First-principles data

ScNbGa [No. 129] was studied in r²SCAN, where its net magnetic moment equals 0.0 μB/atom.
Within r²SCAN, Sc₂Hf₃Ir₃Cu₂Sn₂Sb₃ [No. 160] is found to have a bulk modulus of 132 GPa.